First-principles data

formula, space group, system, functional, remark, ionization potential [eV], experiment
BaAgSbSe3, P21/m, "(010) surface, 10.6 Å film", BLYP, -, 4.13, -
NaIBr2, "P63/mmc, No. 194", "(11-20) surface plane, 9.2 Å film", r2SCAN+D3(BJ), -, 6.11, -
HfZr2S6, "P-3m1, No. 164", "(11-20) surface plane, 9.4 Å film", r2SCAN, -, 5.40, -
Sr2TiO3F2, "P4/nmm, No. 129", "(100) surface plane, 9.4 Å film", PBEsol, -, 5.39, -
SrBi2O6, P-31m, "(11-20) surface, 8.4 Å film", PBEsol, -, 6.95, -
GeSb2Se2Te2, R-3m, "(10-11) surface, 10.6 Å film", r2SCAN, -, 4.60, -
BiAlO3, -, "thin (100)-oriented layer, about 8 Å thick (on the ordered crystal's own axes)", LDA, -, 5.92, -
BaTiS4, "C2/c, No. 15", "(001) surface plane, 11.1 Å film", PBEsol, -, 5.21, -
Cd2Hg2STe3, "R3m, No. 160", "(11-20) surface plane, 9.0 Å film", HSE06, -, 5.71, -
GaTaO4, "I41md, No. 109", "(110) surface plane, 11.6 Å film", r2SCAN+D3(BJ)-ATM, -, 8.39, -
Ag2Se, "Pnma, No. 62", "(010) surface plane, 4.8 Å film", PBEsol+D3(BJ), -, 5.53, -
CdAt2, "R-3m, No. 166", "atomically thin sheet, 2 layers", rVV10, -, 5.86, -
CdGaNO, "Pca21, No. 29", "(010) surface plane, 13.8 Å film", HSE06, -, 5.41, -
SnS, "P212121, No. 19", "(001) surface plane, 13.9 Å film", r2SCAN, "doubtful: the cells may differ in a second way, such as a distortion that only some of them made, so their differences needn't come from the stated change", 4.77, "SnS (Pnma): ionisation energy 4.71 eV (single crystal, 300 K, XPS)"
CuTa2O6, "Imm2, No. 44", "(100) surface plane, 11.3 Å film", HSE06, -, 7.94, -
KCuCl2, -, "(11-20) film, about 10 Å thick (on the ordered crystal's own axes)", r2SCAN, -, 5.39, -